Computed values

| compound | case | functional | q_Bader(Zr) for one atom 4.5 Å from the defect center [e] |
|---|---|---|---|
| baddeleyite (zirconium(IV) oxide) | zirconium self-interstitial, defect charge of 0 | r2SCAN meta-GGA | 2.65 |